First-principles data

With r²SCAN, we obtain for orthorhombic Cu₃Al (100) (No. 59) (4.2 Å thick layer) a specific surface energy of 1.46 J m-2.
Calculations on phenacite-type Ge₃N₄ (0001) (7.7 Å thick layer) with GGA-PBE (remark: doubtful: it includes the strain energy of another functional's geometry) yield a specific surface energy of 1.98 J m-2.
Calculations on CaF2-type CoSi₂ (110) (9.4 Å thick layer) with revPBE (remark: doubtful: it includes the strain energy of another functional's geometry) yield a specific surface energy of 1.57 J m-2.
With vdW-DF-cx, we obtain for hexagonal TiC (10-10) (No. 194) (9.3 Å thick layer) (remark: doubtful: it includes the strain energy of another functional's geometry) a specific surface energy of 2.25 J m-2. Experimentally, TiC (Fm-3m) has a mean surface energy of 1.19 J/m² (polycrystal).
Calculations on monoclinic ordered GaAs₀.₈Sb₀.₂ (010) (No. 8) (6.2 Å thick layer) with r²SCAN (remark: doubtful: it includes the strain energy of another functional's geometry) yield a specific surface energy of 0.70 J m-2.
With PET-OMAD-S (machine-learned potential), we obtain for wurtzite BP (10-10) (No. 186) (5.5 Å thick layer) a specific surface energy of 1.69 J m-2.
Calculations on hexagonal CrN (11-20) (No. 187) (8.0 Å thick layer) with GGA-PBE yield a specific surface energy of 2.53 J m-2.
Calculations on the (001) surface of rock-salt ScSb (Fm-3m) (11.8 Å film) with GGA-PBE yield a specific surface energy of 0.52 J m-2.
With MACE-MPA-0+D3(BJ) (machine-learned potential), we obtain for tetragonal Sr₂GaTaO₆ (100) (No. 87) (5.5 Å thick layer) a specific surface energy of 1.22 J m-2.
With GGA-PBEsol, we obtain for the (11-20) surface of PbCdTe2 (R-3m) (6.6 Å film) a specific surface energy of 0.45 J m-2.
Calculations on monoclinic TiW₄ (100) (No. 12) (12.9 Å thick layer) with EAM (force field) yield a specific surface energy of 3.16 J m-2.
With LAK, we obtain for the (11-20) surface of PbSnSeTe (R3m) (8.9 Å film) (remark: doubtful: it includes the strain energy of another functional's geometry) a specific surface energy of 0.12 J m-2.
With GGA-PBE, we obtain for orthorhombic TaW (100) (No. 65) (11.1 Å thick layer) (remark: doubtful: it includes the strain energy of another functional's geometry) a specific surface energy of 3.49 J m-2.
Calculations on the (11-20) surface of CdHgTe2 (R3m) (4.7 Å film) with GGA-PBE yield a specific surface energy of 0.12 J m-2.
Calculations on the (110) surface of B2 NiAl (Pm-3m) (12.3 Å film) with MEAM (force field) yield a specific surface energy of 1.65 J m-2.
Calculations on orthorhombic Ni₂InSb (100) (No. 31) (5.7 Å thick layer) with GGA-PBEsol yield a specific surface energy of 1.29 J m-2.